Computed values

compound	symmetry	functional	average volume per atom [Å3/atom]
CsIS₃	R3m	r2SCAN	33.6
La6As2SbP3	C2/m	PBEsol	28.4